Computed values

According to RPBE, a single Cu adatom on Mg-substituted Ta(110) (Mg in 1/4 of the top layer) (remark: not checked against measurements; the added element's arrangement is assumed) has a barrier for exchange with a surface atom of 1.003 eV.
According to RPBE, a Pd monomer on Mo(100) (remark: the same calculation in r2SCAN+rVV10 missed its lab check on barriers; probably depends on the cell's size) has a barrier for exchange with a surface atom of 1.021 eV.
At the DFT-PBEsol level, a single W adatom on Mn-substituted Al(111) (Mn in 1/4 of the top layer) (remark: not checked against measurements; the adatom is metastable, as it's lower once it enters or rearranges the surface; the adatom is partly embedded, or the surface buckles under it; the added element's arrangement is assumed) shows a barrier for exchange with a surface atom of 0.208 eV.